Calculated properties

Rn [No. 194] (at 3 GPa) was studied in optB86b-vdW (remark: without LO-TO splitting), where its highest Γ-point phonon frequency equals 70 cm^-1.
NbRuSi [No. 187] (+3% biaxial strain in the (10-10) plane, other dimensions held) was studied in PBEsol (remark: without LO-TO splitting), where its highest Γ-point phonon frequency equals 347 cm^-1.
Within LDA, double perovskite strontium aluminum tantalate [No. 225] (remark: without LO-TO splitting) is found to have a highest Γ-point phonon frequency of 881 cm^-1.
Within PET-MAD-S 1.6 (machine-learned potential), RbRhTe₂ [No. 166] (remark: without LO-TO splitting) is found to have a highest Γ-point phonon frequency of 198 cm^-1.
Within PBEsol, ordered Sc₀.₅In₀.₅N [No. 166] (at 2 GPa) (remark: without LO-TO splitting) is found to have a highest Γ-point phonon frequency of 590 cm^-1.
Within PBEsol, ScNaSSe [No. 160] (remark: doubtful; without LO-TO splitting) is found to have a highest Γ-point phonon frequency of 329 cm^-1.
α′-Ag₃In [No. 221] (-1% uniaxial strain along [111]) was studied in PET-OMAD-S (machine-learned potential) (remark: without LO-TO splitting), where its highest Γ-point phonon frequency equals 159 cm^-1.
Rb2MgZnSTe2 [Cm] was studied in r2SCAN (remark: without LO-TO splitting), where its highest Γ-point phonon frequency equals 390 cm^-1.